Compound; Space group; experimental value; Theory; Atomisation energy per atom calculated with diffusion QMC [eV/atom]
CsCuH₄; P4/mmm; -; diffusion Monte Carlo on cohesion (with LDA's fixed nodes); 2.09
berlinite (AlPO4); P3121; -; diffusion Monte Carlo on cohesion (with LDA's fixed nodes); 5.96
C₃Y₄; I4̄3d; -; diffusion Monte Carlo on cohesion (with LDA's fixed nodes); 6.22
OS₂Y₂; P2₁/c; -; diffusion Monte Carlo on cohesion (with LDA's fixed nodes); 6.43
tetragonal F₂HK; -; -; diffusion Monte Carlo on cohesion (with LDA's fixed nodes); 3.67
C₂H₇N; P2₁/c; -; diffusion Monte Carlo on cohesion (with LDA's fixed nodes); 3.89
PbSb2O6-type CaO₆Sb₂; P3̄1m; -; diffusion Monte Carlo on cohesion (with LDA's fixed nodes); 4.83
O₃Y₂; R3̄; O3Y2 (cubic, Ia-3): cohesive energy 7.2726 eV per atom (0 K); diffusion Monte Carlo on cohesion (with LDA's fixed nodes); 7.31
B₇Be; C2/m; -; diffusion Monte Carlo on cohesion (with LDA's fixed nodes); 5.74
rocksalt AgBr; -; cohesive energy 2.55 eV per atom; diffusion Monte Carlo on cohesion (with LDA's fixed nodes); 2.52
anti-K2NiF4-type As₂Ca₄O; -; -; diffusion Monte Carlo on cohesion (with LDA's fixed nodes); 4.12
ClF₅; Cmc2₁; -; diffusion Monte Carlo on cohesion (with LDA's fixed nodes); 1.36